formula  case  method  remark  quadrupole coupling C_Q of ²H [MHz]  field-gradient asymmetry η
Ga₂O₃ with an amorphous structure  H atom (neighbours Ga at 1.65 Å (which has 4 O), Ga at 2.10 Å (4 O); nearest O at 2.48 and 2.55 Å) at an O vacancy holding one H (charge +1; as H on metal; the missing O was bonded to 3 Ga; nearest metals Ga at 1.9 Å, Ga at 2.1 Å, Ga at 2.1 Å, Ga at 3.0 Å and Ga at 3.2 Å)  HSE06 on r2SCAN geometries  such values missed their lab check, which had only other elements; a learned potential made the glass  0.058  0.35
amorphous Ga-Zn oxide (Ga:Zn = 5:1)  H atom (neighbours Ga at 1.55 Å (which has 4 O); nearest O at 2.37 and 2.39 Å) at interstitial H (charge -1; as H on metal; nearest metals Ga at 1.5 Å, Ga at 2.4 Å, Ga at 2.6 Å, Ga at 3.0 Å and Ga at 3.1 Å)  LAK on r2SCAN geometries  such values missed their lab check, which had only other elements; a learned potential made the glass; usually not the lowest form at this charge  0.083  0.02
amorphous multicomponent oxide with In, Ga and Zn cations in a mole ratio of 2:1:1  H atom (neighbours In at 1.81 Å (which has 4 O), In at 1.94 Å (5 O); nearest O at 2.61 and 2.69 Å) at an O vacancy holding one H (charge +1; as H on metal; the missing O was bonded to 3 In; nearest metals In at 1.9 Å, In at 2.1 Å, In at 2.3 Å, In at 3.1 Å and Ga at 3.3 Å)  LAK on r2SCAN geometries  such values missed their lab check, which had only other elements; a learned potential made the glass  0.061  0.29
amorphous multicomponent oxide with In, Ga and Zn cations in a mole ratio of 1:3:6  H atom (neighbours In at 1.90 Å (which has 4 O), In at 2.09 Å (5 O); nearest O at 2.54 and 2.65 Å) at an O vacancy holding two H (charge +2; as one H on metal and a hydroxyl; the missing O was bonded to 3 In and 1 Zn; nearest metals In at 2.2 Å, In at 2.4 Å, Zn at 2.5 Å, In at 3.1 Å and In at 3.2 Å)  LAK on r2SCAN geometries  such values missed their lab check, which had only other elements; a learned potential made the glass  0.035  0.69